First-principles data

With HSE06 on r²SCAN geometries, we obtain for a Ga atom (bonded to 4 O; 3.11 Å from the defect) at an O vacancy (charge +2; the missing O was bonded to 2 In and 1 Zn; nearest metals Zn at 2.1 Å, In at 2.2 Å, In at 2.4 Å, Ga at 3.1 Å and Ga at 3.4 Å) in amorphous form of InGaZnO₄ (remark: such values missed their lab check; a learned potential made the glass) a quadrupole interaction constant C_Q of the ⁷¹Ga nucleus of -13.2 MHz.